PET-OMAD-S (machine-learned potential) gives Hg2AlIn3Se8 [No. 5] a bulk modulus of 30 GPa.
MACE-MPA-0 (machine-learned potential) predicts that In2GaAlO6 [No. 187] has a bulk modulus of 168 GPa.
PET-OMat-S (machine-learned potential) gives GaAlPSb [R3m] a bulk modulus of 56 GPa.
PBE predicts that PtPdSi [No. 119] has a bulk modulus of 182 GPa.
MEAM (force field) predicts that L12 Ni3Pt has a bulk modulus of 207 GPa.
r2SCAN gives Na2BaCdSb2 [No. 26] a bulk modulus of 29 GPa.
MACE-MPA-0 (machine-learned potential) gives Zr4MnAl7 [Amm2] a bulk modulus of 116 GPa.
MACE-MPA-0 (machine-learned potential) predicts that MgCd2ZnS2O2 [No. 38] has a bulk modulus of 71 GPa.